| Formula | Symmetry | Functional | Remark | ΔEf [eV/atom] |
|---|---|---|---|---|
| SrNiAuAg | R3m | DFT-r2SCAN | - | -0.20 |
| La2AgGa3 | Cm | AM05 | doubtful: it includes the strain energy of another functional's geometry | -0.59 |
| MgNi2In | P63/mmc | OFR2 | - | -0.17 |
| Ti5Ir | Cmmm | RPA@r2SCAN | - | -0.34 |
| TaMo3CN | Cm | DFT-HSE06 | doubtful: it includes the strain energy of another functional's geometry | -0.26 |
| Ta4Mo3Pt | Pmmm | DFT-HSE06 | - | -0.38 |
| TiWC | I41md | SevenNet-l3i5 (machine-learned potential) | doubtful: it relaxed to a cell whose proportions differ from the given one's by over 8% | -0.44 |
| Y2AgSn | P4/mmm | revTPSS | doubtful: it includes the strain energy of another functional's geometry | -0.57 |
| TiSn | P63/mmc | DFT-HSE06 | - | -0.15 |
| ordered In0.125Ga0.625Al0.25As | R3m | PET-OMAD-S (machine-learned potential) | - | -0.31 |
| ordered CdSe0.5Te0.5 | I-42d | DFT-PBEsol | - | -0.47 |
| VNi5 | P-62m | vdW-DF-cx | - | -0.16 |
| Ta2W2CN3 | Pm | DFT (LDA) | doubtful: it includes the strain energy of another functional's geometry | -0.96 |
| CdSiAsP | I212121 | SOGGA | doubtful: it includes the strain energy of another functional's geometry | -0.11 |
| HfPtSe2Te2 | Pm | DFT-r2SCAN | doubtful: it includes the strain energy of another functional's geometry | -0.78 |
| Sr6S5Te | C2/m | DFT-r2SCAN | - | -2.38 |